Computed values

Compound & Case & Functional & Remark & Oxygen K-edge XAS onset (0.25 Mb cross-section threshold) [eV] & O K-edge XAS centroid (528–548 eV) [eV] & O K-edge XAS peak position (1st of 3 peaks) [eV] & O K-edge NEXAFS peak energy (2nd peak out of 3) [eV] & Oxygen K-edge NEXAFS peak position (3rd peak out of 3) [eV] \\
\hline
a-InGaZnO$_4$ at a low density of 5.24 g/cm³ & O atom (neighbours Ga at 1.89 Å (which has 4 O), Ga at 1.91 Å (5 O), Zn at 2.04 Å (4 O), In at 2.42 Å (5 O)), defect-free, quenched sample 2, 1 eV broadening, energy scale calibrated to ZnO's measured peak & r²SCAN with half a core hole & such values missed their lab check; a learned potential made the glass & 532.88 & 538.82 & 535.3 & 537.2 & 541.7 \\